Computed values

Al2W3O12 (R32, #155) | DFT-r2SCAN | magnetic moment: 0.0 Bohr magnetons per atom
CuIn8Sn (P4/mmm, #123) | DFT-r2SCAN | magnetic moment: 0.0 Bohr magnetons per atom
V4Ir2CN (P-3m1, #164) | DFT-r2SCAN | magnetic moment: 0.0 Bohr magnetons per atom
Mg9S8F2 (R-3m, #166) | DFT-PBE | magnetic moment: 0.0 Bohr magnetons per atom
KMoP2Se7 (C2, #5) | DFT-r2SCAN | magnetic moment: 0.0 Bohr magnetons per atom
VTcCl6 (C2, #5) | r2SCAN+rVV10 | magnetic moment: 0.0 Bohr magnetons per atom
K6MgSi8 (R-3, #148) | DFT-r2SCAN | magnetic moment: 0.0 Bohr magnetons per atom
MgS (Pm-3n) | DFT-r2SCAN | magnetic moment: 0.0 Bohr magnetons per atom
MgMoO3(SeO3) (P213, #198) | r2SCAN+U | magnetic moment: 0.0 Bohr magnetons per atom
spinel Li2MnCl4 | r2SCAN+rVV10 | magnetic moment: 0.0 Bohr magnetons per atom
Si7P3H13 (R3m, #160) | DFT-r2SCAN | magnetic moment: 0.0 Bohr magnetons per atom
W4Co2Ni3Be3 (Amm2) | DFT-r2SCAN | magnetic moment: 0.4 Bohr magnetons per atom
K2HfP2 (Ibam) | DFT-PBE | magnetic moment: 0.0 Bohr magnetons per atom
Cs2AuSbBr6 (Fm-3m) | r2SCAN+rVV10 | magnetic moment: 0.0 Bohr magnetons per atom
Cr3SeI7 (P3m1, #156) | r2SCAN+rVV10 | magnetic moment: 0.8 Bohr magnetons per atom
GaPO4 (C2/m, #12) | DFT-PBE | magnetic moment: 0.0 Bohr magnetons per atom